DFT results

We ran DFT-PBEsol on Ca2PdPtAu2Al4 [Amm2] and found that its E_f is -0.8 eV/atom.
We ran HSE06+D3(BJ) on ZrNbMo2S8 [P-6m2] and found that its E_f is -1.2 eV/atom.
We ran DFT (r2SCAN) on MgPd4Pt4 [I4/mmm] and found that its E_f is -0.3 eV/atom.
We ran r2SCAN+D3(BJ) on WZrS4 [Cmm2] and found that its E_f is -1.2 eV/atom.